| crystal | symmetry | method | calculated least direct gap [eV] |
|---|---|---|---|
| HfFeI6 | P-31c, #163 | HSE06 | 2.86 |